DFT results

| Formula | Symmetry | Functional | Bulk modulus [GPa] |
|---|---|---|---|
| CaNbNO₂ | P4mm | r2SCAN meta-GGA | 103 |